Calculated properties

formula & space group & case & method & remark & result \\
\hline
GaAlAs₂ (space group P-4m2) with 12.5% of the Ga atoms replaced by Si (1.4×10²¹ cm⁻³) & - & ordered alloy, periodically repeated neutral dopants, lattice constants fixed at the undoped r2SCAN values, no SOC & DFT-r2SCAN & the same calculation in HSE06 missed its lab check & calculated bandgap shift of the undoped host with the same number of added electrons and a uniform compensating background -0.006 eV \\
baddeleyite (ZrO₂) & - & Sr on the Zr site, charge -1, spin 1/2, about C1 symmetry, nucleus: Zr with 7 O at 2.05 to 2.26 Å, 6.83 Å from the atom with the most spin & DFT-HSE06 & this charge is never the stable one & quadrupole interaction constant eQV_zz/h for zirconium-91 -22.2 MHz; electric field gradient asymmetry parameter 0.16; Voronoi spin population of the atom 0.000 electrons \\
OH on Cl-precovered Rh(211) (5.6 Cl/nm²) & - & lateral cell area: 1.07 nm² & RPBE//rev-vdW-DF2 & the same calculation in rev-vdW-DF2 missed its lab check on clean surfaces & formation energy referenced to gas-phase H₂O and H₂ 0.56 eV; change in adsorbate binding energy from the clean surface (positive = weakened, negative = strengthened) 0.76 eV \\
sapphire (Al₂O₃) & - & Pt on the Al site, charge 0, spin 1/2, about C1 symmetry, nucleus: O with 3 Al at 1.80 to 1.92 Å and 1 Pt at 2.14 Å, 2.14 Å from the atom with the most spin & PBEsol on HSE06 geometries & - & ¹⁷O isotropic hyperfine coupling constant -91.9 MHz; A_dip(¹⁷O) (A∥ = A_iso + 2A_dip) -24.5 MHz; oxygen-17 quadrupole coupling constant (QCC) 2.53 MHz; Voronoi spin population of the atom 0.149 electrons \\
WC & P-6m2 & free-standing 1.28 nm thick (0001) film, 9 atomic layers, both faces W-terminated, with 6.8 N atoms/nm² adsorbed in an ordered layer on the top face, 300 K, current along [1-100] & PBEsol + non-self-consistent spin-orbit coupling on rescaled r²SCAN geometries & not checked against measurements & width-normalised Sharvin conductance G_Sh/W 7.67 G₀/nm; ballistic Landauer conductance per cross-sectional area G/A 0.467 ×10¹⁵ S/m²; ballistic conductance per unit area relative to bulk 1.57; bulk-normalized conductivity (CRTA, same τ as bulk) 1.33; ballistic conductance relative to the clean film along the same crystal direction 1.09 \\
β-Si₃N₄ & - & defect pair of Al on the Si site and a N-site vacancy, N site with Si coordination number 3 and average bond distance 1.73 Å, supercell moment 0 μB for charge 0, 1 μB for charge -1 & HISS & such values missed their lab check & relaxation energy in charge state 0, from the equilibrium geometry of charge state -1 1.15 eV; Huang–Rhys factor in charge state 0, starting from the geometry of charge state -1 33; accepting-mode phonon energy ħΩ for charge state 0, along the 0/-1 configuration coordinate 30 meV; relaxation energy in charge state -1, from the equilibrium geometry of charge state 0 1.27 eV; Huang–Rhys factor in charge state -1, starting from the geometry of charge state 0 30; accepting-mode phonon energy ħΩ for charge state -1, along the 0/-1 configuration coordinate 38 meV \\
single interstitial Ag atom in a-Ru₄₆W₂₈N₂₆ & - & relaxed from the largest voids, site-averaged & DFT-r2SCAN & a learned potential made the glass & Bader charge of Ag at the transition state of the easiest hop 0.06 e; Ag Bader volume in the transition state for the lowest-barrier migration hop 16.2 Å^3; magnetic moment of Ag at the saddle point of the jump with the lowest migration barrier 0 μ_B; distance from Ag to its nearest atom at the easiest hop's saddle 2.29 angstrom \\
gaseous ScH(tBu)2 & - & name: bis(tert-butyl)hydridoscandium & G0W0@ωB97X-D3(BJ)//ωB97X-D3(BJ) & not checked against measurements & IE of occupied level 7, numbered from the top with degenerate levels merged 13.9 eV; IE of occupied level 8, numbered from the top with degenerate levels merged 14.0 eV; IE of occupied level 9, numbered from the top with degenerate levels merged 14.8 eV; IE of occupied level 10, numbered from the top with degenerate levels merged 15.2 eV; IE of occupied level 11, numbered from the top with degenerate levels merged 15.5 eV; IE of occupied level 12, numbered from the top with degenerate levels merged 17.8 eV \\
S_Si near the interface of HfO₂/SiO₂ on Si-strained Si₀.₇₅Ge₀.₂₅(001) & - & distance into Si₀.₇₅Ge₀.₂₅ from interface 1: 2.5 Å (upper (001) face of Si₀.₇₅Ge₀.₂₅, SiO₂ overlayer) & DFT-HSE06 & one site in one model; shallow levels aren't counted; includes a wider rearrangement of the stack & thermodynamically stable charge state for E_F at the Si₀.₇₅Ge₀.₂₅ valence band maximum 2 e; stable charge state at the CBM of Si₀.₇₅Ge₀.₂₅ 0.00 e \\
NH₂-terminated α-cristobalite SiO₂(101) at 4.9 NH₂ nm⁻² & - & etch step (*O)SiF3 + H2O(g) → *OH + SiF3(OH)(g) (H2O breaking the last Si-O back bond; once the site has reacted with 2 HF), 1.63 nm² slab model & HSE06-D3(BJ)//r²SCAN+rVV10 & the surface is metastable, as it has a lower form & calculated pre-reaction bandgap of the thin slab with surface states 6.13 eV; slab HOMO energy vs. vacuum before the reaction step -6.96 eV; slab LUMO energy vs. vacuum before the reaction step -0.83 eV; calculated thin-slab energy gap at the reaction saddle point, taking surface states into account 6.03 eV; calculated thin-slab band gap including surface states after the reaction step and removal of any gaseous product 6.07 eV; E_HOMO − E_vac of the slab (after the step, any gaseous product desorbed) -6.80 eV \\
[Au(CH₃N₅)(OH)₂(H₂O)]⁺ in aqueous solution & - & square planar, singlet, ligand bound by 1 ring N, protonated at ring N; ligand, in any protonation state: 5-aminotetrazolate & B3LYP-D4/C-PCM with no outer waters & - & r(Au–N_ring) 2.046 angstrom; d(Au–OH) 1.961 angstrom; Au–O(H2O) bond length 2.082 angstrom \\
zinc-blende GaP & F-43m & Si on Ga's site next to a vacancy of P, charge -1, spin 1/2, about C1 symmetry, nucleus: Ga with 4 P at 2.36 to 2.37 Å, 3.99 Å from the atom with the most spin & PBEsol on HSE06 geometries & a lower, rearranged state exists & Voronoi spin population of the atom 0.026 electrons \\
hydroxylated monoclinic HfO₂(001) (bridging OH density 7.6 nm⁻²) & - & band of the bend of OH bonded to two Hf (the highest in wavenumber of 5 such; 3 modes per cell) at the reacting site before the step O-H* + HfCl4 → O-HfCl3* + HCl, A_cell = 1.1 nm² & DFT-PBEsol & such values missed their lab check in r2SCAN+rVV10 & ω_harm (intensity-weighted mean) 1127 1/cm \\
monoclinic HfO2(001) on amorphous SiO2 & - & O atom (bonded to 4 Hf at 2.10 to 2.24 Å; 3.1 Å from the defect's centre; 2.6 Å into the monoclinic HfO2 from the interface) at an O vacancy (charge +2; 0.8 Å into the monoclinic HfO2 from the interface) in a stack & r²SCAN ΔSCF on HSE06 geometries & atoms' shifts narrowly missed their lab check; one small model of the interface & E_B(O 1s, with defect) − E_B(O 1s, same atom without defect) 0.85 eV \\
TiN (titanium nitride) & Fm3̄m, no. 225 & square-microfaceted, densely packed step (type A) on the (111) surface, terminated by Ti atoms,, step one layer high on vicinal (223) (terraces 12.0 Å), unreconstructed, termination second lowest in PBEsol energy at midway chemical potentials, lowest-coordinated atom Ti with 3 neighbours, 0.33 more N atoms per period than bulk and terraces & LDA on rescaled PBEsol geometries & such dipoles came out smaller than the few measured ones & step-induced dipole moment μ per edge repeat (μ > 0 lowers the work function) 0.422 D \\
intermetallic IrAl & Pm3̄m, no. 221 & vacancy-mediated Au diffusion, substitutional on the Al site, paired with V_Al & RPBE on r²SCAN geometries & not checked against measurements; activation energies built on it missed their lab check & 3D migration barrier 2.15 eV; highest transition-state energy among the impurity hops, referenced to the ground-state impurity–vacancy complex 2.15 eV \\
rhombohedral LaAlO3 & R-3c & Si on Al's site next to a vacancy of La, charge -2, atom: O with 2 Al at 1.85 to 1.86 Å and 3 La at 2.59 to 2.67 Å, 2.7 Å from the defect & PBEsol ΔSCF on r²SCAN geometries & such values missed their lab check & O 1s core-level binding energy shift from the defect-free crystal -0.45 eV \\
intermetallic ScAl & Pm3̄m, no. 221 & - & RPBE on rescaled r²SCAN geometries & not checked against measurements & ballistic conductance per cross-sectional area of the bulk crystal for [010] transport at room temperature 0.379 ×10¹⁵ S/m² \\
gas-phase ion-pair formation e⁻ + GaCl2(NMe2) → GaCl2⁻ + NMe2⁺ (rearranged) + e⁻ & - & - & ωB97M-V//ωB97X-D3(BJ) & not checked against measurements & thermodynamic threshold energy at 0 K 5.77 eV \\
the reaction N2H4* → 2 NH2* on Mo(321) precovered with 6.3 I per nm² & - & 1.11 nm² cell & harmonic transition-state theory on r²SCAN+rVV10//rev-vdW-DF2 & the same calculation in rev-vdW-DF2 missed its lab check on clean surfaces' barriers; the barrier may be too high, as the path starts above the reactants' lowest state; any barrier to entering the layer is left out & log10 of the probability of reaction per impinging gas molecule at 300 °C, provided the layer does not block it 0.0 \\
distorted cubic TaN(100) without adsorbates & - & C atom (bonded to 2 H, O and C; one of 4 alike) of intact adsorbed Si(OEt)4, areal coverage of 0.65 per square nanometer & r²SCAN ΔSCF on r²SCAN+rVV10 geometries & not checked against measurements; the thin slab distorts; the surface is metastable, as it has a lower form; the slab is probably too thin, so it may be 0.4 eV off & initial-state part of the C 1s shift (relative to C bonded to 2 H, O and C in gaseous Si(OEt)4, after adding the adsorbate-free surface's work function) 0.85 eV \\
amorphous Ga-Zn oxide (Ga:Zn = 2:1) & - & O atom (neighbours Ga at 1.86 Å (which has 4 O), Zn at 2.01 Å (4 O), Zn at 2.06 Å (4 O), Zn at 2.15 Å (4 O); 2.42 Å from the defect) at an O vacancy (charge +2; the missing O was bonded to 2 Ga and 1 Zn; nearest metals Zn at 1.9 Å, Ga at 2.5 Å, Ga at 2.8 Å, Ga at 2.8 Å and Ga at 3.2 Å) & DFT-r2SCAN & such values missed their lab check; a learned potential made the glass & C_Q(¹⁷O) -2.88 MHz; quadrupolar asymmetry parameter η_Q 0.48 \\
one La interstitial in porous carbon-doped oxide (SiCOH) with a methyl-to-Si ratio of 2/3 & - & most stable site in each amorphous cell, cell-averaged & PBEsol on r²SCAN geometries & not checked against measurements; the glass is a bond-switching model & trap level E_t − E_v (2+/1+) 1.01 eV; trap level E_t − E_v (1+/0) 4.63 eV \\
gas-phase conversion of HfCl₄ to Hf(CH₃S)Cl₃ via protonolysis by CH₃SH with release of HCl & - & - & PBE0-D3(BJ)//ωB97X-D3(BJ) & the same calculation in ωB97M-V missed its lab check on transition metals' reaction enthalpies & molar reaction enthalpy Δ_rH at T = 298 K 61.6 kJ/mol \\
single H atom on free-standing 1L h-BN with a four-atom vacancy of one B plus its three first neighbours & - & TS geometry for crossing the membrane & r²SCAN+rVV10 & bonds of the sheet break open & frozen-sheet ν̃_harm of the highest guest mode 1644 1/cm; ω_harm of the guest (2nd highest mode, fixed sheet) 1417 1/cm; frozen-sheet harmonic wavenumber, 3rd highest guest mode, signed (negative for imaginary) -601 1/cm \\
the reaction SiH4* → SiH3* + H* on Si-terminated tetragonal WSi2(112) precovered with 16.9 F per nm² & - & 1.24 nm² cell & harmonic transition-state theory on r²SCAN+rVV10//rev-vdW-DF2 & the same calculation in rev-vdW-DF2 missed its lab check on clean surfaces' barriers; the surface itself rearranges; the layer rearranges into a lower form than its reference; the layer rearranges into a higher form than its reference, and a lower one may exist; the layer has a lower arrangement that the search missed; may include a further rebuilding of the surface & log10 of the site-normalized backward rate constant in s⁻¹ at unit coverages, 300 °C -2.2 \\
InP (indium phosphide) & F4̄3m, no. 216 & ordered substitutional alloy with Si occupying 1/8 of the P sites, electrically neutral F4̄3m cell of In₈P₇Si, tensile test along [111], fully relaxed apart from the imposed strain & DFT-r2SCAN & - & tensile Cauchy stress σ at a strain of 15% 11.9 GPa; tensile Cauchy stress σ at a strain of 17.5% 12.2 GPa; tensile Cauchy stress σ at a strain of 18.8% 12.0 GPa; tensile Cauchy stress σ at a strain of 20% 10.4 GPa \\
Mo_6 cluster on the clean m-WO₃(001) surface & - & non-reacted adsorption configuration & rev-vdW-DF2 & the same calculation in r2SCAN+rVV10 missed its lab check; may include a change of the surface itself; an atom lies within the surface; the flat form isn't level & energy change on going from the flat-lying to the heaped or upright form -1.74 eV \\
amorphous phase of InGaZnO₄ (3 K/ps quench) & - & O atom (bonded to 3 In and 1 Ga; 2.26 Å from the defect) at interstitial H (charge -1; as a hydroxyl; nearest metals Zn at 2.5 Å, In at 2.6 Å, In at 2.7 Å, In at 2.7 Å and In at 2.7 Å) & HSE06 on r²SCAN geometries & such values missed their lab check; a learned potential made the glass; metals trap two of the electrons, and in HSE06 such forms are almost never as stable as charge +1; includes a lasting rearrangement of the glass & C_Q(¹⁷O) -3.94 MHz \\
gas-phase conversion of SiH₃N(CH₃)₂ to SiH₃OC(CH₃)(O) via protonolysis by CH₃C(O)OH with release of HN(CH₃)₂ & - & - & PW6B95-D3(BJ)//ωB97X-D3(BJ) & the same calculation in ωB97M-V missed its lab check on activation energies & activation enthalpy at 298 K relative to the separated reactants on the singlet surface -20.2 kJ/mol \\
unmodified aluminum (111) & - & ordered monolayer of the thiol C11H24S (R-SH → RS* + ½ H2, R = undecyl), molecular coverage 4.15 nm⁻², 2 per periodic cell & rev-vdW-DF2 & not checked against measurements & work function of the unfunctionalized surface 4.23 eV \\
HfZrO₄ (hafnium zirconium oxide) & Pc, no. 7 & defect pair of Al on the Zr site and interstitial H, total spin moment of 1 μB in the +1 charge state and 0 μB in the 0 charge state & HISS & the same atoms are lower as another defect; the host also self-traps holes; from an extrapolated curve; such barriers missed their lab check, and real ones can be far lower & classical hole capture barrier at charge 0 from the configuration coordinate diagram 0.04 eV; Marcus barrier for hole capture in charge state 0 0.04 eV \\